{"compound": "Sc2Te3", "space_group": "Fddd", "method": "HSE06", "theoretical band gap E_g [eV]": 0.68}
{"compound": "PdSnSe4", "space_group": "C2/m", "method": "rVV10", "theoretical band gap E_g [eV]": 0.00}
{"compound": "Mg₅Bi", "system": "(101̄0) thin film, t_film ≈ 8 Å, surface ∥ parent {11-20}_hex, Cd replacing the outermost Mg", "method": "HSEsol", "theoretical band gap E_g [eV]": 0.00}
{"compound": "GdPtSi", "space_group": "#109", "method": "HSE06", "theoretical band gap E_g [eV]": 0.00}